Simulation summary

* (-111)-oriented monoclinic HfO2 after surface hydroxylation (2.3 × 10¹⁴ terminal and 2.3 × 10¹⁴ bridging OH groups/cm²), surface Hf atom (bonded to 6 O, and to N of the adsorbate; 1.5 Å below the adsorbate-free surface's top heavy atom) beside the adsorbed product of the step O-H* + O-Hf(NEt2)3* → (O)2Hf(NEt2)2* + HNEt2 (earlier: Hf(NEt2)4 binds at O-H and loses NEt2 as HNEt2), coverage 0.76 per nm²: r²SCAN ΔSCF on r²SCAN+rVV10 geometries (remark: its lab check passed, but had no case like this; the product may have lower forms; less sure for a transition metal in a compound) Hf 4f7/2 core-level shift with respect to the substrate line -0.17 eV, ΔBE_initial(Hf 4f7/2) vs. substrate peak -0.15 eV, core-hole screening contribution to the Hf 4f7/2 BE shift relative to the substrate signal -0.02 eV